## bare AlN(10-10), recoil ejection of N from the surface, kick along the outward normal to the N atom, which has 4 N-Al bonds to the surface and lies 0.84 Å below the highest atom, 0.93 nm² cell at 0 K
PBEsol on r²SCAN geometries results
remark: not checked against measurements
ΔE for removal of neutral N to infinity (all atoms frozen): 10.34 eV

## HfO2/SiO2 on Si(001) (model 2), O atom (bonded to 2 Si at 1.62 to 1.67 Å with an angle of 144°; 3.0 Å from the defect's centre; 1.0 Å into the amorphous SiO2 from the Si/SiO2 interface at the channel's upper face) at a Si dangling bond (backed by three Si) (charge 0; spin moment 1 μB; 0.8 Å into the Si from the Si/SiO2 interface at the channel's upper face) in a stack
r²SCAN ΔSCF on HSE06 geometries results
remark: atoms' shifts narrowly missed their lab check; one small model of the interface; the mean of any spin-split line
O 1s binding energy shift with respect to the same atom without the defect: -0.04 eV

## Si2N2O glass, reaction Si-O + HCl → Si-Cl + H-O of one molecule with one Si-O bond, scission of one 1.63 Å bond chosen for its low-lying transition state, with 3 O and 1 N around the attacked silicon and 2 Si subtending 122° at the leaving oxygen
transition-state theory on r²SCAN+rVV10 results
remark: not checked against measurements; a learned potential made the glass; may be several orders of magnitude too high; the attacked bond doesn't fully break; no tunnelling or back reaction
log10 of the rate constant in s⁻¹ from the pre-reaction complex at 25 °C: -0.6
decadic logarithm of the rate in s⁻¹, normalised per bond, with the dissolved molecules in equilibrium with 1 bar of gas at 25 °C: -7.9

## substitutional nitrogen impurity (N_O) in an amorphous oxide of Ga and Zn in the atomic ratio 1:5, fourfold O site in the pristine host, with Ga at 1.82 Å and Zn at 1.96, 2.02 and 2.38 Å
DD-PBE0 results
remark: a learned potential made the glass; not checked against measurements, and a related check on crystals missed; a single hole may be bound too weakly; one site in one model
correlation energy U including structural relaxation: 0.37 eV

## amorphous InGaZnO4 of low density (5.24 g/cm³), Ga atom (bonded to 4 O at 1.81 to 1.85 Å), defect-free, quenched sample 5
HSE06 on r²SCAN geometries results
remark: such values missed their lab check; a learned potential made the glass
⁷¹Ga QCC (C_Q): 13.1 MHz

## Pca2_1 ZrO2(001) ferroelectric capacitor with Co-terminated CoSi2(001) electrodes under short-circuit boundary conditions, monodomain ferroelectric 8 cation layers thick, CoSi2 (CaF2 structure) constrained to its in-plane lattice, abrupt interfaces, polarization with respect to Fm-3m fluorite
r²SCAN+rVV10 results
remark: this method missed its lab check; includes any change in the interface's bonding
change in electron Schottky barrier height on polarization reversal (P away from minus toward the electrode): -1.12 eV
ferroelectric modulation of the electron barrier height after scaling to a thick film (polarisation away from minus towards the electrode): -0.83 eV
effective electrode screening length (λ_eff): -0.068 Å

## trisilylamine adsorbed on fluorinated wurtzite ZnO(10-10), with 11.9 F per nm², molecular adsorbate, areal density 0.75 nm⁻²
rev-vdW-DF2//r²SCAN+rVV10 results
remark: not checked against measurements; the surface is metastable, as it has a lower form; a bond of the surface opens
adsorption energy (negative if bound): -0.85 eV

## gaseous Rh(O2CH)2⁺, singlet, cation of: bis(formato)rhodium
ωB97X-D3(BJ) results
remark: a ground state's spin is unsure
shortest Rh–O bond length (central atom to ligand): 1.934 Å
maximum centre-to-ligand Rh–O distance: 2.031 Å
smallest ∠(O–Rh–O): 65 degrees
widest angle at rhodium between two Rh–O bonds: 167 degrees

## Ir(111) (clean surface), surface Ir atom (bonded to 9 Ir, and to Ru of the adsorbate; 0.1 Å above the adsorbate-free surface's top heavy atom; one of 3 alike) beside the adsorbed product of the step RuCp2 → Ru(C5H5)* + C5H5*, surface concentration Γ = 0.98 nm⁻²
RPBE ΔSCF on r²SCAN+rVV10 geometries results
remark: its lab check passed, but had no case like this; the product may have lower forms
binding energy of the Ir 4f7/2 photoemission line (zero at the Fermi level, calibrated using one measured line): 60.52 eV
ΔBE(Ir 4f7/2) vs. the substrate peak: -0.29 eV

## the aqueous cleavage of the Si-C bond of Si(CH3)2(OH)-CH3 (a cluster model of a low-k organosilicate) by water, 3 further explicit waters, in pure water, dissociative path
PBE0-D3(BJ)/SMD//B3LYP-D4 results
remark: this method missed its lab check
G_rel of the reactant complex (RC) at 25 °C, with the infinitely separated reactants set to zero: 12.1 kJ/mol
Gibbs energy of the first transition state relative to the separated reactants (Si-C breaks and 3 H transfers, 25 °C): 191.1 kJ/mol
ΔG of INT relative to isolated reactants at 25 °C (bond broken, vacated site empty): 115.3 kJ/mol
G(product complex) − G(separated reactants) at 25 °C: -79.5 kJ/mol

## hydroxylated (-111) surface of monoclinic ZrO2 with 4.5 bridging OH groups per nm², N atom (in C6H18N3O3Zr; bonded to 2 C and Zr, and to Zr of the surface; one of 2 alike) of the adsorbed product of the step O-Zr(NMe2)3* + O3 → O-Zr(NMe2)2(NMeCH2-OOOH)* (earlier: Zr(NMe2)4 binds at O-H and loses NMe2 as HNMe2), surface concentration Γ = 0.75 nm⁻²
r²SCAN ΔSCF on r²SCAN+rVV10 geometries results
remark: not checked against measurements; the product may have lower forms
N 1s XPS chemical shift referenced to nitrogen bonded to 2 C and Zr in gaseous tetrakis(dimethylamido)zirconium(IV): -0.07 eV
initial-state contribution to the N 1s core-level shift relative to N bonded to 2 C and Zr in gas-phase Zr(NMe2)4: 1.00 eV
final-state (screening) part of the N 1s shift (relative to N bonded to 2 C and Zr in gaseous Zr(NMe2)4): -1.07 eV

## indium gallium oxide (amorphous, 1 In per 5 Ga), Ga atom (bonded to 4 O; 3.18 Å from the defect) at interstitial H (charge -1; as H on metal; nearest metals Ga at 1.5 Å, Ga at 2.5 Å, In at 2.5 Å, Ga at 3.0 Å and Ga at 3.2 Å)
HSE06 on r²SCAN geometries results
remark: such values missed their lab check; a learned potential made the glass; usually not the lowest form at this charge; includes a lasting rearrangement of the glass; the sign means little, as η is near 1
⁷¹Ga QCC (C_Q): 13.6 MHz